Simulation summary

GaNiFe in F-43m, no. 216
functional: r2SCAN meta-GGA
magnetic moment: 1.00 μB/atom